Computed values

We ran r2SCAN+D3(BJ) on Ba4Cd4P4Br3Cl [R3m, rhombohedral] (remark: doubtful) and found that its hole effective mass (harmonic mean over directions) is 0.403 m_e.